Computed values

[r²SCAN] amorphous InGaZnO4 (cooled at 270 K/ps), In atom (with a share of the trapped electrons; neighbours O at 2.15, 2.25, 2.31 and 2.47 Å; nearest metal In at 3.02 Å; 2.59 Å from the defect) at interstitial H (charge -1; as a hydroxyl; nearest metals Zn at 2.3 Å, In at 2.5 Å, In at 2.6 Å, In at 2.7 Å and In at 2.9 Å) (remark: not checked against measurements; a learned potential made the glass; metals trap two of the electrons, and in HSE06 such forms are almost never as stable as charge +1; without the cell's charged background, about 0.2 eV higher per unit of positive charge; with the core hole its sign may differ): ΔEB(In 1s, initial state) with respect to the pristine-film In average = 0.51 eV, In 1s binding energy shift without final-state effects, relative to the same atom in the absence of the defect = 0.03 eV
[r²SCAN] amorphous In-Ga-Zn oxide (In:Ga:Zn = 5:1:3), In atom (bonded to 6 O; to 5 O without the defect; 2.80 Å from the defect) at interstitial H (charge +1; as a hydroxyl; nearest metals Zn at 2.2 Å, Ga at 2.4 Å, In at 2.5 Å, In at 2.8 Å and In at 2.9 Å) (remark: not checked against measurements; a learned potential made the glass; without the cell's charged background, about 0.2 eV higher per unit of positive charge; with the core hole its sign may differ): ΔEB(In 1s, initial state) with respect to the pristine-film In average = 0.23 eV, In 1s binding energy shift without final-state effects, relative to the same atom in the absence of the defect = 0.30 eV
[r²SCAN] amorphous In-Ga oxide (In:Ga = 3:1), In atom (with a share of the trapped electrons; neighbours O at 2.06, 2.13, 2.23 and 2.27 Å; nearest metal In at 2.71 Å; 2.03 Å from the defect) at an O vacancy holding one H (charge -1; as H on metal; the missing O was bonded to 2 In and 1 Ga; nearest metals In at 2.0 Å, In at 2.0 Å, In at 3.4 Å, In at 3.4 Å and In at 3.5 Å) (remark: not checked against measurements; a learned potential made the glass; metals trap two of the electrons, and in HSE06 such forms are almost never as stable as charge +1; without the cell's charged background, about 0.2 eV higher per unit of positive charge; with the core hole its sign may differ): ΔEB(In 1s, initial state) with respect to the pristine-film In average = 0.14 eV, In 1s binding energy shift without final-state effects, relative to the same atom in the absence of the defect = 0.16 eV
[r²SCAN] amorphous In-Ga-Zn oxide (In:Ga:Zn = 1:1:2), In atom (with a share of the trapped electrons; neighbours O at 2.19, 2.19, 2.19 and 2.37 Å; nearest metal In at 2.86 Å; 2.92 Å from the defect) at an O vacancy holding one H (charge -1; as H on metal; the missing O was bonded to 1 In and 2 Zn; nearest metals Zn at 1.9 Å, Zn at 2.3 Å, Zn at 2.9 Å, In at 2.9 Å and Zn at 3.3 Å) (remark: not checked against measurements; a learned potential made the glass; it may ionize in a larger cell; metals trap two of the electrons, and in HSE06 such forms are almost never as stable as charge +1; includes a lasting rearrangement of the glass; without the cell's charged background, about 0.2 eV higher per unit of positive charge; with the core hole its sign may differ): ΔEB(In 1s, initial state) with respect to the pristine-film In average = 0.07 eV, In 1s binding energy shift without final-state effects, relative to the same atom in the absence of the defect = 0.19 eV
[r²SCAN] amorphous In₂O₃ (a-In₂O₃), In atom (bonded to 6 O; 2.79 Å from the defect) at interstitial H (charge +1; as a hydroxyl; nearest metals In at 2.4 Å, In at 2.4 Å, In at 2.8 Å, In at 2.9 Å and In at 3.3 Å) (remark: not checked against measurements; a learned potential made the glass; without the cell's charged background, about 0.2 eV higher per unit of positive charge; with the core hole its sign may differ): ΔEB(In 1s, initial state) with respect to the pristine-film In average = -0.03 eV, In 1s binding energy shift without final-state effects, relative to the same atom in the absence of the defect = 0.05 eV
[r²SCAN] amorphous ternary oxide containing indium and zinc in a mole ratio of 2 to 1, In atom (bonded to 5 O; to 6 O without the defect; 3.55 Å from the defect) at interstitial H (charge +1; as a hydroxyl; nearest metals In at 2.4 Å, In at 2.7 Å, In at 2.8 Å, In at 2.9 Å and In at 3.3 Å) (remark: not checked against measurements; a learned potential made the glass; without the cell's charged background, about 0.2 eV higher per unit of positive charge; with the core hole its sign may differ): ΔEB(In 1s, initial state) with respect to the pristine-film In average = -0.05 eV, In 1s binding energy shift without final-state effects, relative to the same atom in the absence of the defect = 0.12 eV
[r²SCAN] non-crystalline In–Ga–Zn oxide with [In]:[Ga]:[Zn] = 10:1:1, In atom (bonded to 6 O; 3.61 Å from the defect) at an O vacancy holding one H (charge -1; as H on metal; the missing O was bonded to 4 In; nearest metals In at 2.2 Å, In at 2.2 Å, In at 2.2 Å, In at 2.3 Å and In at 3.6 Å) (remark: not checked against measurements; a learned potential made the glass; it may ionize in a larger cell; metals trap two of the electrons, and in HSE06 such forms are almost never as stable as charge +1; without the cell's charged background, about 0.2 eV higher per unit of positive charge; with the core hole its sign may differ): ΔEB(In 1s, initial state) with respect to the pristine-film In average = -0.32 eV, In 1s binding energy shift without final-state effects, relative to the same atom in the absence of the defect = -0.05 eV
[r²SCAN] amorphous In-Ga-Zn oxide (In:Ga:Zn = 3:1:1), In atom (neighbours O at 2.03, 2.08, 2.20 and 2.36 Å; H at 1.86 Å; nearest metal In at 3.09 Å; 1.86 Å from the defect) at an O vacancy holding two H (charge +2; as one H on metal and a hydroxyl; the missing O was bonded to 2 In and 2 Zn; nearest metals In at 2.0 Å, Zn at 2.2 Å, In at 2.4 Å, Zn at 2.7 Å and Zn at 3.1 Å) (remark: not checked against measurements; a learned potential made the glass; without the cell's charged background, about 0.2 eV higher per unit of positive charge; with the core hole its sign may differ): ΔEB(In 1s, initial state) with respect to the pristine-film In average = 0.67 eV, In 1s binding energy shift without final-state effects, relative to the same atom in the absence of the defect = 0.70 eV
[r²SCAN] amorphous In-Ga-Zn oxide (In:Ga:Zn = 4:2:3), In atom (bonded to 5 O; to 6 O without the defect; 2.70 Å from the defect) at an O vacancy (charge 0; the missing O was bonded to 3 In and 1 Zn; nearest metals Zn at 1.8 Å, In at 2.1 Å, In at 2.6 Å, In at 2.7 Å and Ga at 3.1 Å) (remark: not checked against measurements; a learned potential made the glass; with the core hole its sign may differ): ΔEB(In 1s, initial state) with respect to the pristine-film In average = 0.04 eV, In 1s binding energy shift without final-state effects, relative to the same atom in the absence of the defect = 0.17 eV